Calculations on a Si atom (in SiH3; bonded to 3 H, and to O of the surface) of reacted SiH3Cl (split into SiH3 (on O) and Cl (on Hf)) on bare m-HfO$_{2}$(-111) surface (areal coverage of 0.76 per square nanometer) with HSE06 ΔSCF on r2SCAN+rVV10 geometries (remark: not checked against measurements; other products may be lower) yield a Si 2p3/2 core-level shift with respect to gaseous SiH$_{3}$Cl (its Si bound to 3 H and Cl) of -1.43 eV. With r2SCAN ΔSCF on r2SCAN+rVV10 geometries, we obtain for a Si atom (in Cl3Si; bonded to 3 Cl, and to Si of the surface) of reacted SiCl4 (split into Cl3Si (on Si) and Cl (on Si)) on bare Si(111), with adatoms and rest atoms (2×2) (coverage 0.65 per nm²) (remark: not checked against measurements; the real surface's full reconstruction is left out; other products may be lower) a Si 2p3/2 binding energy shift relative to Si bonded to 4 Cl in gas-phase SiCl$_{4}$ of -2.92 eV, an initial-state Si 2p3/2 chemical shift referenced to Si bonded to 4 Cl atoms in the free SiCl$_{4}$ molecule of -0.85 eV and a Si 2p3/2 core-level shift minus its initial-state part, relative to Si bonded to 4 Cl in gas-phase SiCl$_{4}$ of -2.07 eV. With r2SCAN ΔSCF on r2SCAN+rVV10 geometries, we obtain for a Si atom (in C3H9Si; bonded to 3 C, and to O of the surface) of the adsorbed product of the step O-H* + SiMe3(NMe2) → O-SiMe3* + HNMe2 on α-Al$_{2}$O$_{3}$ with a hydroxylated (0001) facet carrying terminal OH at 5.1 nm⁻² and bridged OH at 5.1 nm⁻² (areal coverage of 0.73 per square nanometer) (remark: not checked against measurements; the product may have lower forms) a Si 2p3/2 core-level shift (CLS) referenced to Si with one N and 3 C neighbors in the free SiMe3(NMe2) molecule of -0.13 eV, a Si 2p3/2 CLS, initial-state component, relative to Si bonded to N and 3 C in Me3SiNMe2(g) of 0.42 eV and a screening contribution to the Si 2p3/2 CLS with respect to Si bonded to N and 3 C in SiMe3(NMe2)(g) of -0.55 eV. With HSE06 ΔSCF on r2SCAN+rVV10 geometries, we obtain for a Si atom (bonded to 3 C and Cl) of intact adsorbed SiMe3Cl on adsorbate-free β-Ga$_{2}$O$_{3}$(010) (areal coverage of 0.73 per square nanometer) (remark: not checked against measurements; the surface is metastable, as it has a lower form; at best metastable, as a reacted form is lower) a Si 2p3/2 binding energy shift relative to Si bonded to 3 C and one Cl in gas-phase SiMe3Cl of 0.79 eV.